PBEsol predicts that the Al3Ga2As4Sb (11-20) surface [R3m] (6.1 Å thick layer) (remark: doubtful: the gap is so narrow that the bands may be crossed or inverted) has a calculated smallest direct gap of 0.149 eV.

BLYP gives the NiFeB2 (010) surface [Amm2] (5.6 Å thick layer) a work function of 4.2 eV.

PBEsol predicts that Zn3Cd2MgO6 [Cm] has a mean distance from Mg to its 4 nearest neighbours of 1.958 Å and a mean distance from Cd to its 4 nearest neighbours of 2.161 Å.

r2SCAN gives Pt3SnS3Se3Te2 [Pm] (remark: doubtful: it includes the strain energy of another functional's geometry) an energy of mixing from Pt4S3Se3Te2 and Sn4S3Se3Te2 in the Pm structure of 11.74 meV/atom.

SevenNet-0 (machine-learned potential) gives RuNiSi2 [Pmn21] (remark: without LO-TO splitting) a highest zone-center phonon of 367 cm⁻¹.

PET-OMat-S (machine-learned potential) gives a two-dimensional (2D) nanosheet of PbSnSSe an energy of mixing from Sn2SSe and Pb2SSe as such sheets of -1.663 meV/atom.

PBEsol predicts that W4CrMoN6 [P1] (remark: doubtful: it includes the strain energy of another functional's geometry) has an energy of mixing from W2MoN3 and W2CrN3 in the Cm structure of -2.538 meV/atom.

PBEsol gives an Al dopant on a Si site (site 1 of 3) in ordered Ge0.625Si0.375 [R3m] (site fraction 1/12) a lattice constant a of 3.956 Å, a lattice constant c of 38.88 Å, a mean distance from the doped site to its 4 nearest neighbours of 2.443 Å and a change in volume per atom of 0.705 %.